Calculated properties

According to HSE06, a Sc_Hf-Y_Hf pair in monoclinic hafnium(IV) oxide in P2_1/c (charge -1, spin 1/2, about C1 symmetry, nucleus: Hf with 7 O at 2.03 to 2.22 Å, 2.22 Å from the atom with the most spin) (remark: this charge is never the stable one; the isotropic part lacks core polarization) has a principal component of A(¹⁷⁷Hf) with the smallest absolute value of -13.7 MHz, an intermediate-magnitude principal value of the ¹⁷⁷Hf hyperfine tensor of -14.5 MHz and a ¹⁷⁷Hf principal hyperfine coupling constant (largest in magnitude) of -16.1 MHz.